Calculated properties

[r2SCAN ΔSCF on r2SCAN+rVV10 geometries] hydroxylated monoclinic HfO2(-111), with 2.3 terminal OH and 2.3 bridging OH per nm², C atom (bonded to O and Co, and to O of the surface) of intact adsorbed CoCp(CO)2, coverage 0.76 per nm² (remark: not checked against measurements; a bond of the surface opens; less sure, as electrons probably drifted into a level that the hole pulls down): core-level C 1s binding-energy shift (relative to C bonded to O and Co in gaseous CoCp(CO)2) = -0.47 eV, final-state (screening) part of the C 1s shift (relative to C bonded to O and Co in gaseous CoCp(CO)2) = -1.64 eV
[PBEsol ΔSCF on r2SCAN+rVV10 geometries] α-cristobalite SiO2(101) with 4.9 single silanols per nm², C atom (in C12H34N4Zr; bonded to 3 H and N; C-N 1.45 Å) of reacted Zr(NEtMe)4 (turned into C12H34N4Zr (with H2 from the slab, on O)), coverage 0.61 per nm² (remark: not checked against measurements; other products may be lower): C 1s binding energy shift relative to C bonded to 3 H and N in gas-phase TEMAZ = 1.17 eV
[r2SCAN ΔSCF on HSE06 geometries] nitrided SiO₂ on the (112̄0) face of 4H-SiC, C atom (bonded to 4 Si at 1.88 to 1.89 Å; 6.8 Å into the 4H-SiC from the interface) in a stack (remark: atoms' shifts narrowly missed their lab check; one small model of the interface): EB − ⟨EB⟩ for C 1s (average taken inside the 4H-SiC) = -0.01 eV
[HSE06 ΔSCF on r2SCAN+rVV10 geometries] clean amorphous Al₂O₃ surface, C atom (in C2H6Al; bonded to 3 H and Al) of reacted AlMe2Cl (split into C2H6Al (on Al and O) and Cl (on Al)), surface coverage 0.90 nm⁻² (remark: not checked against measurements; one small patch, and a learned potential made the glass; other products may be lower): shift in C 1s binding energy from that of C bonded to 3 H and Al in gas-phase dimethylaluminum chloride (DMAC) = -0.31 eV